Simulation summary

| Compound | Space group | Case | Functional | Remark | Result |
|---|---|---|---|---|---|
| B31 NiSi | - | (001) facet, 11.0 Å film | DFT-PBEsol | - | ⟨dNN⟩ 2.258 angstrom; separation of the film's two opposite outermost atomic planes 9.550 angstrom; minimum distance between any two atoms 2.222 angstrom |
| Ni1 Pt1 Si1 | F-43m | (110) facet, 7.7 Å film | DFT-PBEsol | - | ⟨dNN⟩ 2.341 angstrom; separation of the film's two opposite outermost atomic planes 5.922 angstrom; minimum distance between any two atoms 2.317 angstrom |
| PdNiSi2 | Pmc21 | (010) surface, 11.9 Å film | DFT-PBE | - | ⟨dNN⟩ 2.350 angstrom; separation of the film's two opposite outermost atomic planes 10.69 angstrom; minimum distance between any two atoms 2.305 angstrom |
| TiVO4 | I-4m2 | (100) surface, 3.7 Å film | DFT-PBEsol | - | ⟨dNN⟩ 1.804 angstrom; separation of the film's two opposite outermost atomic planes 2.237 angstrom; minimum distance between any two atoms 1.702 angstrom |
| 2H-SnS2 | - | ultrathin sheet, 3 layers | PBE+D3(BJ) | - | ⟨dNN⟩ 2.580 angstrom; thickness between the outermost atoms 14.62 angstrom; average layer-to-layer distance 5.829 angstrom |
| TaMoO4 | Pm | sheet, 1 layer | rev-vdW-DF2 | - | ⟨dNN⟩ 2.053 angstrom; thickness between the outermost atoms 2.395 angstrom; lattice parameter a 2.898 angstrom; unit-cell edge length b 5.029 angstrom |
| hcp Cu | P63/mmc | (11-20) surface, 6.4 Å film | DFT-PBE | - | ⟨dNN⟩ 2.488 angstrom; separation of the film's two opposite outermost atomic planes 4.962 angstrom; minimum distance between any two atoms 2.481 angstrom |
| CsCl-type RuSi | Pm-3m | (110) facet, 12.3 Å film | DFT (LDA) | - | ⟨dNN⟩ 2.453 angstrom; separation of the film's two opposite outermost atomic planes 10.31 angstrom; minimum distance between any two atoms 2.398 angstrom |
| Ga2PSb | R3m | (11-20) surface, 6.1 Å film | DFT (LDA) | - | ⟨dNN⟩ 2.402 angstrom; separation of the film's two opposite outermost atomic planes 4.843 angstrom; minimum distance between any two atoms 2.305 angstrom |
| C2 Hf1 Ta1 | R-3m | (11-20) facet, 4.8 Å film | DFT-PBEsol | - | ⟨dNN⟩ 2.174 angstrom; separation of the film's two opposite outermost atomic planes 3.183 angstrom; minimum distance between any two atoms 2.139 angstrom |
| As2 Si4 V3 | C222 | (001) facet, 12.9 Å film | DFT-PBEsol | - | ⟨dNN⟩ 2.433 angstrom; separation of the film's two opposite outermost atomic planes 11.05 angstrom; minimum distance between any two atoms 2.389 angstrom |
| Cr1 Nb1 O4 | I-4m2 | (100) facet, 7.7 Å film | DFT-PBEsol | - | ⟨dNN⟩ 1.896 angstrom; separation of the film's two opposite outermost atomic planes 6.318 angstrom; minimum distance between any two atoms 1.811 angstrom |
| Ag1 Al2 Cu1 O4 | P-6m2 | (11-20) facet, 5.8 Å film | DFT-PBE | - | ⟨dNN⟩ 1.856 angstrom; separation of the film's two opposite outermost atomic planes 4.662 angstrom; minimum distance between any two atoms 1.778 angstrom |
| In2SeS | Pm | sheet, 1 layer | r2SCAN+D3(BJ) | - | ⟨dNN⟩ 2.555 angstrom; thickness between the outermost atoms 5.421 angstrom; lattice parameter a 3.940 angstrom; unit-cell edge length b 6.814 angstrom |
| Co1 Fe2 | Fmmm | (001) facet, 12.1 Å film | DFT-PBE | - | ⟨dNN⟩ 2.430 angstrom; separation of the film's two opposite outermost atomic planes 9.950 angstrom; minimum distance between any two atoms 2.417 angstrom |
| Bi1 O3 Ru1 | R3c | (11-20) facet, 11.6 Å film | DFT-PBE | - | ⟨dNN⟩ 2.074 angstrom; separation of the film's two opposite outermost atomic planes 10.69 angstrom; minimum distance between any two atoms 1.909 angstrom |
| Mg1 O3 Si1 | C2/m | (100) facet, 6.2 Å film | DFT-PBEsol | - | ⟨dNN⟩ 1.717 angstrom; separation of the film's two opposite outermost atomic planes 5.801 angstrom; minimum distance between any two atoms 1.630 angstrom |
| ordered Sn0.5Si0.5C | P3m1 | (11-20) facet, 8.4 Å film | DFT-PBE | - | ⟨dNN⟩ 1.953 angstrom; separation of the film's two opposite outermost atomic planes 7.635 angstrom; minimum distance between any two atoms 1.771 angstrom |
| Mn1 S2 | Pa-3 | (001) facet, 5.5 Å film | DFT-PBE | - | ⟨dNN⟩ 2.241 angstrom; separation of the film's two opposite outermost atomic planes 4.334 angstrom; minimum distance between any two atoms 2.232 angstrom |
| Cu1 La1 O1 S1 | P4/nmm | (100) facet, 4.0 Å film | DFT-PBE | - | ⟨dNN⟩ 2.291 angstrom; separation of the film's two opposite outermost atomic planes 2.712 angstrom; minimum distance between any two atoms 2.277 angstrom |
| Al6 Co2 Cu1 Ir3 | P-3m1 | (10-10) facet, 3.6 Å film | DFT-PBE | - | ⟨dNN⟩ 2.425 angstrom; separation of the film's two opposite outermost atomic planes 2.765 angstrom; minimum distance between any two atoms 2.350 angstrom |
| ordered Cd0.25Zn0.75S | Amm2 | (010) facet, 14.0 Å film | DFT-PBEsol | - | ⟨dNN⟩ 2.280 angstrom; separation of the film's two opposite outermost atomic planes 13.13 angstrom; minimum distance between any two atoms 2.203 angstrom |
| Si6 Ta2 W1 | C222 | (001) facet, 19.6 Å film | DFT-PBEsol | - | ⟨dNN⟩ 2.547 angstrom; separation of the film's two opposite outermost atomic planes 17.51 angstrom; minimum distance between any two atoms 2.511 angstrom |
| Mo1 N1 | P63/mmc | (11-20) facet, 4.3 Å film | DFT-PBE | - | ⟨dNN⟩ 2.072 angstrom; separation of the film's two opposite outermost atomic planes 2.737 angstrom; minimum distance between any two atoms 2.045 angstrom |
| As | Cmce | sheet, 3 layers | PBE+D3(BJ) | - | ⟨dNN⟩ 2.483 angstrom; thickness between the outermost atoms 13.25 angstrom; average layer-to-layer distance 5.409 angstrom |
| Fe3CoPtNi | P3m1 | (11-20) surface, 7.9 Å film | DFT (LDA) | - | ⟨dNN⟩ 2.351 angstrom; separation of the film's two opposite outermost atomic planes 5.956 angstrom; minimum distance between any two atoms 2.286 angstrom |
| Fe1 Ni1 Sn1 Zn1 | P4mm | (110) facet, 6.4 Å film | DFT-PBE | - | ⟨dNN⟩ 2.544 angstrom; separation of the film's two opposite outermost atomic planes 5.000 angstrom; minimum distance between any two atoms 2.437 angstrom |
| CdSiBi2 | I-42d | (110) surface, 4.6 Å film | DFT-r2SCAN | - | ⟨dNN⟩ 2.658 angstrom; separation of the film's two opposite outermost atomic planes 3.710 angstrom; minimum distance between any two atoms 2.575 angstrom |
| GaAl2 | C2/c | (001) surface, 6.9 Å film | DFT-PBEsol | - | ⟨dNN⟩ 2.847 angstrom; separation of the film's two opposite outermost atomic planes 4.889 angstrom; minimum distance between any two atoms 2.837 angstrom |
| Au1 Bi4 Cu1 Sn4 | C2 | (100) facet, 13.2 Å film | DFT-PBE | - | ⟨dNN⟩ 2.825 angstrom; separation of the film's two opposite outermost atomic planes 12.36 angstrom; minimum distance between any two atoms 2.719 angstrom |
| Fe2 La1 Si2 | I4/mmm | (101) facet, 15.0 Å film | DFT-PBE | doubtful | ⟨dNN⟩ 2.390 angstrom; separation of the film's two opposite outermost atomic planes 13.99 angstrom; minimum distance between any two atoms 2.228 angstrom |
| In | P63/mmc | (0001) facet, 19.4 Å film | DFT-PBE | - | ⟨dNN⟩ 3.343 angstrom; separation of the film's two opposite outermost atomic planes 16.36 angstrom; minimum distance between any two atoms 3.319 angstrom |